First-principles data

crystal, symmetry, method, result
Mn2Pd, C2/m, DFT (r2SCAN), formation enthalpy -0.33 eV/atom
Cs5Li3Al6TiF30, "Cm, monoclinic", hybrid DFT (HSE06), "calculated smallest direct band-gap energy Eg,dir 7.02 eV"